Simulation summary

crystal  symmetry  case  method  result
ZrMoN  P4/nmm  (001) surface  r2SCAN  adsorption energy of O by r2SCAN 0.383 eV
(11-1)-oriented Cd7ZnIn16Br32 surface  C2/m, no. 12  -  r2SCAN  surface energy 0.1 J/m2